r²SCAN predicts that Ag2AsS4Sr (No. 23) has a mean Bader charge (Ag) of 0.39 e, a mean Bader charge (Sr) of 1.60 e, a mean Bader charge (As) of 0.94 e and a mean Bader charge (S) of -0.83 e.
r²SCAN+rVV10 gives C4H8Br2CdN8 (No. 14) a mean Bader charge (Cd) of 1.21 e, a mean Bader charge (C) of 1.79 e, a mean Bader charge (N) of -1.37 e, a mean Bader charge (H) of 0.48 e and a mean Bader charge (Br) of -0.63 e.
r²SCAN predicts that AgCrPd4 (No. 47) has a mean Bader charge (Cr) of 0.93 e, a mean Bader charge (Pd) of -0.26 e and a mean Bader charge (Ag) of 0.13 e.
r²SCAN+rVV10 predicts that FeFr4Ga3S8 (No. 1) has a mean Bader charge (Fr) of 0.84 e, a mean Bader charge (Fe) of 1.22 e, a mean Bader charge (Ga) of 1.28 e and a mean Bader charge (S) of -1.05 e.
r²SCAN predicts that La2Ni4Ge3P (P4mm) has a mean Bader charge (La) of 1.54 e, a mean Bader charge (Ni) of -0.23 e, a mean Bader charge (Ge) of -0.43 e and a mean Bader charge (P) of -0.87 e.
r²SCAN gives MnRuV2 (No. 225) a mean Bader charge (V) of 0.88 e, a mean Bader charge (Mn) of -0.21 e and a mean Bader charge (Ru) of -1.56 e.
r²SCAN gives NbV2 (No. 194) a mean Bader charge (Nb) of 0.39 e and a mean Bader charge (V) of -0.19 e.
r²SCAN predicts that ClO12Pb5V3 (No. 176) has a mean Bader charge (Pb) of 1.50 e, a mean Bader charge (V) of 2.22 e, a mean Bader charge (O) of -1.12 e and a mean Bader charge (Cl) of -0.74 e.